First-principles data

tetragonal gadolinium orthovanadate in P4/nbm, #125 was studied in r2SCAN, where its heat capacity per unit mass at constant volume and 298 K equals 0.411 J/(g K).

β-cadmium(II) hydroxide was studied in r2SCAN+rVV10, where its heat capacity per unit mass at constant volume and 298 K equals 0.560 J/(g K).

orthorhombic ZnErRbTe$_{3}$ in Cmcm, #63 was studied in r2SCAN+rVV10, where its heat capacity per unit mass at constant volume and 298 K equals 0.209 J/(g K).

hexagonal SnRbIO$_{6}$ in P6$_{3}$22, #182 was studied in r2SCAN, where its heat capacity per unit mass at constant volume and 298 K equals 0.390 J/(g K).